Calculated properties

Sr3Zn4Ga4 (No. 71) was studied in DFT (r2SCAN), where its absorptive part of the interband relative permittivity at 3 eV equals 10 and its absorptive part of the interband relative permittivity at 5 eV equals 5.1.
Within DFT (r2SCAN), Ni2Pt3Ag (No. 123) is found to have an absorptive part of the interband relative permittivity at 0.5 eV of 103, an absorptive part of the interband relative permittivity at 0.75 eV of 63, an absorptive part of the interband relative permittivity at 1 eV of 45, an absorptive part of the interband relative permittivity at 1.25 eV of 35, an absorptive part of the interband relative permittivity at 1.5 eV of 27 and an absorptive part of the interband relative permittivity at 2 eV of 20.
Within r²SCAN+rVV10, Ni3RhTe8 (C2/m) is found to have an absorptive part of the interband relative permittivity at 0.5 eV of 68, an absorptive part of the interband relative permittivity at 0.75 eV of 47, an absorptive part of the interband relative permittivity at 1 eV of 37, an absorptive part of the interband relative permittivity at 1.25 eV of 34, an absorptive part of the interband relative permittivity at 1.5 eV of 30 and an absorptive part of the interband relative permittivity at 2 eV of 22.
Within DFT (r2SCAN), LaPdPtIn (P-6m2) is found to have an absorptive part of the interband relative permittivity at 3 eV of 11 and an absorptive part of the interband relative permittivity at 5 eV of 8.0.
TiVWAl (No. 216) was studied in DFT (r2SCAN), where its absorptive part of the interband relative permittivity at 0.5 eV equals 41, its absorptive part of the interband relative permittivity at 0.75 eV equals 52, its absorptive part of the interband relative permittivity at 1 eV equals 46, its absorptive part of the interband relative permittivity at 1.25 eV equals 37, its absorptive part of the interband relative permittivity at 1.5 eV equals 35 and its absorptive part of the interband relative permittivity at 2 eV equals 24.
Within DFT (r2SCAN), Pd3PtAl3Ge (No. 146) is found to have an absorptive part of the interband relative permittivity at 3 eV of 15 and an absorptive part of the interband relative permittivity at 5 eV of 7.0.
Within r²SCAN+rVV10, La6GeAs3Cl2 (No. 12) is found to have an absorptive part of the interband relative permittivity at 0.5 eV of 18, an absorptive part of the interband relative permittivity at 0.75 eV of 5.9, an absorptive part of the interband relative permittivity at 1 eV of 2.6, an absorptive part of the interband relative permittivity at 1.25 eV of 2.5, an absorptive part of the interband relative permittivity at 1.5 eV of 4.3 and an absorptive part of the interband relative permittivity at 2 eV of 5.0.
NiCo3Te8 (No. 166) was studied in r²SCAN+rVV10, where its absorptive part of the interband relative permittivity at 3 eV equals 9.5 and its absorptive part of the interband relative permittivity at 5 eV equals 7.9.
Within DFT (r2SCAN), ZrPtAu (No. 107) is found to have an absorptive part of the interband relative permittivity at 0.5 eV of 0.00, an absorptive part of the interband relative permittivity at 0.75 eV of 0.39, an absorptive part of the interband relative permittivity at 1 eV of 3.9, an absorptive part of the interband relative permittivity at 1.25 eV of 9.3, an absorptive part of the interband relative permittivity at 1.5 eV of 16 and an absorptive part of the interband relative permittivity at 2 eV of 11.
TaPd2Pt (I4/mmm) was studied in DFT (r2SCAN), where its absorptive part of the interband relative permittivity at 0.5 eV equals 3.7, its absorptive part of the interband relative permittivity at 0.75 eV equals 14, its absorptive part of the interband relative permittivity at 1 eV equals 15, its absorptive part of the interband relative permittivity at 1.25 eV equals 16, its absorptive part of the interband relative permittivity at 1.5 eV equals 16 and its absorptive part of the interband relative permittivity at 2 eV equals 24.
La2Ge3Si (No. 25) was studied in DFT (r2SCAN), where its absorptive part of the interband relative permittivity at 3 eV equals 13 and its absorptive part of the interband relative permittivity at 5 eV equals 7.9.
Within DFT (r2SCAN), BaAg3Au (No. 107) is found to have an absorptive part of the interband relative permittivity at 0.5 eV of 24, an absorptive part of the interband relative permittivity at 0.75 eV of 45, an absorptive part of the interband relative permittivity at 1 eV of 48, an absorptive part of the interband relative permittivity at 1.25 eV of 27, an absorptive part of the interband relative permittivity at 1.5 eV of 14 and an absorptive part of the interband relative permittivity at 2 eV of 9.1.